First-principles data

| Formula | Symmetry | System | Method | Remark | Result |
|---|---|---|---|---|---|
| Al5W | P6322 | pair made of an interstitial O atom and an Al vacancy defect, vacancy on the 2d Al site, in a hole beside the vacant site | DFT (r2SCAN) | not checked against measurements; probably only metastable against splitting into two defects | formation energy relative to the most stable O site in the extreme Al-rich limit, where a native defect has zero formation energy 3.11 eV; formation energy relative to the most stable O site in the extreme W-rich limit, where a native defect has zero formation energy 2.58 eV; ΔE_f relative to the most stable O site (midpoint chemical potentials) 2.85 eV |
| CoSi2 | Fm-3m | O substituting for Co in an off-center position | RPBE | not checked against measurements | formation energy relative to the most stable O site in the extreme Co-rich limit, where a native defect has zero formation energy 0.24 eV |
| LuSi | Cmcm | pair made of an interstitial O atom and a Lu vacancy defect | DFT (PBEsol) | not checked against measurements; probably only metastable against splitting into two defects | formation energy relative to the most stable O site in the extreme Lu-rich limit, where a native defect has zero formation energy 5.73 eV; formation energy relative to the most stable O site in the extreme Si-rich limit, where a native defect has zero formation energy 1.25 eV; ΔE_f relative to the most stable O site (midpoint chemical potentials) 3.02 eV |
| Al8Mo3 | C2/m | pair made of an interstitial O atom and an Al vacancy defect, V_Al on Wyckoff 4i with nearest neighbor Al at 2.65 Å, β = 101° | DFT (r2SCAN) | not checked against measurements | formation energy relative to the most stable O site in the extreme Al-rich limit, where a native defect has zero formation energy 3.09 eV; formation energy relative to the most stable O site in the extreme Mo-rich limit, where a native defect has zero formation energy 0.54 eV; ΔE_f relative to the most stable O site (midpoint chemical potentials) 1.19 eV |